Computed values

r2SCAN+rVV10 run on one nickel atom on an unsupported GaS monolayer with one sulfur vacancy on the upper side, at its most stable site finished: atom height above the monolayer mid-plane = 0.51 angstrom, Bader charge of Ni = -0.59 e, Hirshfeld magnetic moment of Ni = 0.00 μ_B, total magnetic moment = 0 μ_B, shortest Ni–Ga interatomic distance = 2.22 angstrom
r2SCAN+rVV10 run on single Ru atom on bicrystalline freestanding monolayer h-BN, 21.8° tilt boundary, 5-7 ring structure with N-N bonds, relaxed adsorption geometry, approach from above (remark: this method missed its lab check) finished: atom height above the monolayer mid-plane = 1.80 angstrom
r2SCAN+rVV10 run on one Mo atom on a free-standing trigonal-prismatic (1H) MoSe2 monolayer missing one Se atom from its upper face, relaxed adsorption geometry, approach from above (remark: this method missed its lab check) finished: atom height above the monolayer mid-plane = 1.90 angstrom
r2SCAN+rVV10 run on Pb adatom on free-standing 1L 1H-WS2 with a V_W + 3V_S defect complex of adjacent sites, cut from the upper face, relaxed adsorption geometry, approach from above (remark: this method missed its lab check) finished: atom height above the monolayer mid-plane = 2.44 angstrom